compound & space group & case & theory & result \\
\hline
hexagonal Ti$_6$CoCu & P-6m2, no. 187 & - & MACE-MPA-0 (machine-learned potential) & energy of formation -0.03 eV/atom \\
monoclinic Bi$_4$AsO$_4$I & C2/m, no. 12 & -1.5% [001] uniaxial strain & r²SCAN & volume 20.2 Å³/atom \\
orthorhombic FePdB$_2$ & Amm2, no. 38 & - & GGA-PBE & density 8.166 g/cm³; mean distance to the nearest neighbour 1.996 Å; lattice constant a 3.059 Å; lattice constant b 3.086 Å; lattice constant c 7.924 Å; mean distance from the Pd site to its 7 nearest neighbours 2.301 Å \\
orthorhombic Ge$_5$Si & Imm2, no. 44 & (001) in-plane biaxial strain of -0.75% & GGA-PBEsol & energy relative to the unstrained cell 1.074 meV/atom; mean in-plane stress, positive in tension -1.041 GPa \\